Calculations on Li2MgPbS4 [I-4, No. 82] with r²SCAN yield a mh* (harmonic average over directions) of 0.837 m_e.
With PET-MAD-S 1.6 (machine-learned potential), we obtain for AsCaCu [P-62m, No. 189] a lowest zone-center optical phonon frequency (negative if imaginary) of 82.98 1/cm.
Calculations on Co9FePt2 [P3m1, No. 156] (under biaxial strain of +3% in the (11-20) plane, other dimensions fixed) with HSE (remark: doubtful: the cells may be in different spin or electronic states, so their differences needn't come from the stated change) yield a magnetization M of 1.82 μB/atom.
With r²SCAN, we obtain for titanium aluminium carbide 312 MAX phase (+4.5% [1-100]/[0001] shear strain) a ⟨dNN⟩ of 2.204 Å, a minimum distance from Al to its nearest neighbors of 2.814 Å and a maximum first-shell bond length around aluminum of 3.070 Å.
Calculations on N2NbY [P63/mmc, No. 194] with MACE-MPA-0 (machine-learned potential) yield a V/N of 12.2 A^3/atom.
With MACE-MPA-0 (machine-learned potential), we obtain for Cu3GaS6 [Cmmm] (remark: without LO-TO splitting) a highest optical phonon frequency at Γ of 412 1/cm.
Calculations on tetragonal bismuth iron oxide (uniaxial ε_[100] = +3%, ε⊥ = 0) with r²SCAN+rVV10 yield a me* of 0.34 m_e.
With GGA-PBEsol, we obtain for AgPAsN [I212121] a formation energy per atom of 0.07 eV/atom.